Simulation summary

Compound & Symmetry & System & Method & Remark & Result \\
\hline
chd adsorbed on Ru(0001) precovered with 11.8 H per nm² & - & 1.02 nm² cell, chd: 1,3-cyclohexadiene & rev-vdW-DF2 & - & shortest adsorbate-to-substrate C–Ru bond distance 2.19 Å; longest C-C bond length in the adsorbate 1.53 Å \\
amorphous Si$_{2}$N$_{2}$O with 1.7 NH$_{2}$, 3.4 OH and 3.4 NH per 100 Å² & - & recoil ejection of H from the surface, kick along the outward normal to the H atom, which has 1 H-N bond to the surface and is outermost, 1.18 nm² cell at 0 K & r²SCAN molecular dynamics & not checked against measurements; a learned potential made the glass & minimum recoil energy for ejection 5.50 eV; recoil-threshold to frozen-atom-removal energy ratio 1.09 \\
unsupported (110) nanosheet comprising 6 cationic layers of t-Hf$_{0.5}$Zr$_{0.5}$O$_{2}$ (P42/nmc) & - & indexed on a 3.6 × 3.6 × 5.2 Å cell, Hf and Zr in alternate planes, with 1 × (O replaced by NH) on each face per 26 Å² cell & r²SCAN+rVV10 & not checked against measurements; the bare film is only metastable; it may have no barrier to the lower form; only metastable & ΔE per O → NH substitution vs. the bare slab (NH$_{3}$ in, H$_{2}$O out, negative if favorable) 0.880 eV \\
regular Si-O bond near the interface of amorphous-SiO$_{2}$-supported orthorhombic Hf$_{0.5}$Zr$_{0.5}$O$_{2}$(100) & - & 0.6 Å into the amorphous SiO2 from interface 1, total charge 0, reaction: among the atoms of Si-O + NH3, a step that breaks Hf-O, Hf-O and N-H and forms Hf-O and O-H & HISS + transition-state theory with a kT/h prefactor & one path at one site in one model; a more direct path may be much lower; not checked against measurements & log10(k$_{forward}$ [s⁻¹]), ZPE included, at 125 °C -21.3; log10(k$_{forward}$ [s⁻¹]), ZPE included, at 400 °C -7.1; log10(k$_{rev}$/s⁻¹) with zero-point energy correction at 125 °C 9.9; log10(k$_{rev}$/s⁻¹) with zero-point energy correction at 400 °C 11.3 \\
GeSe$_{2}$ in non-crystalline form & - & reaction Ge-Se + NH3 → Ge-NH2 + H-Se of one molecule with one Ge-Se bond, at one 2.38 Å bond picked as typical, with the attacked Ge bonded to 4 Se, and the leaving Se to 2 Ge at an angle of 80° to the bond & PBE0-D3(BJ) on r²SCAN+rVV10 geometries & the same calculation in r2SCAN+rVV10 missed its lab check on reaction energies; a learned potential made the glass & reaction energy relative to the gas-phase molecule and the pristine glass (negative = exothermic) 0.76 eV \\
hexagonal La$_{2}$O$_{3}$ & - & Bi atom occupying a La lattice site, net spin 0 μB at charge 0 and 1 μB at charge -1, in a metastable form at charge 0 & r2SCAN meta-GGA & one charge is never the lowest (negative U); the host also self-traps holes; such barriers missed their lab check, and real ones can be far lower & classical hole-capture energy barrier from the crossing of the configuration-coordinate curves, initial charge -1 1.21 eV \\
am-In$_{2}$O$_{3}$ & - & O atom (bonded to 3 In; 3.28 Å from the defect) at an O vacancy holding two H (charge +2; as one H on metal and a hydroxyl; the missing O was bonded to 3 In; nearest metals In at 2.2 Å, In at 2.3 Å, In at 2.4 Å, In at 3.2 Å and In at 3.2 Å) & r2SCAN meta-GGA & such values missed their lab check; a learned potential made the glass & ¹⁷O C_Q 2.86 MHz; electric field gradient asymmetry parameter 0.74 \\
InAlP2 & P-4m2 & H on P's site & r2SCAN meta-GGA & - & shortest H–Al bond length, q = -2 1.60 Å; off-center distance of the H dopant, charge state -2 1.09 Å \\
amorphous In-Zn-O with In:Zn = 1:1 & - & O atom (bonded to 4 In at 2.05 to 2.35 Å), defect-free, quenched sample 6 & HSE06 on r²SCAN geometries & such values missed their lab check; a learned potential made the glass & ¹⁷O C_Q 2.16 MHz \\
H/Ge(110) at a coverage of one H on every top-layer Ge atom & - & etch step (*Ge)(*GeH)Ge(OH)2 + H2O(g) + H2O(g) → (*GeH)Ge(OH)3 + *GeH + H2O(g) (H2O breaking the Ge-Ge back bond, with a second H2O as the proton's relay; once the site has reacted with 1 H2O), 1.36 nm² cell & r²SCAN+rVV10 & - & ZPE correction to E$_{a}$ (adsorbed state → TS) -0.19 eV; ZPE correction to the transition-state energy relative to the separated reactants 0.01 eV; zero-point correction ΔE$_{ZPE}$ to the adsorption energy of the co-adsorbed reactant pair 0.20 eV; ZPE(separated products) − ZPE(separated reactants) -0.03 eV \\
a single Co adatom on two layers of pseudomorphic Ag on Pt(111) & - & - & RPBE & the same calculation in r2SCAN+rVV10 missed its lab check on metal adatoms; the added element's arrangement is assumed & energy of adsorption from the free atom (negative for stable adsorption) -1.915 eV \\
hydroxylated ($\bar{1}$11) face of monoclinic-phase HfO$_{2}$ bearing 2.3 terminal and 2.3 bridging OH groups per square nanometer & - & N atom (in C9H23HfN3; bonded to 2 C and Hf) of the adsorbed product of the step O-Hf(NEtMe)3* + O → O-Hf(NEtMe)2(NMeCHMe)* + OH (earlier: Hf(NEtMe)4 binds at O-H and loses NEtMe as HNEtMe), coverage 0.76 per nm² & HSE06 ΔSCF on r²SCAN+rVV10 geometries & not checked against measurements; the product may have lower forms & XPS chemical shift of N 1s referenced to N bonded to 2 C and one Hf in TEMAHf vapor 0.21 eV \\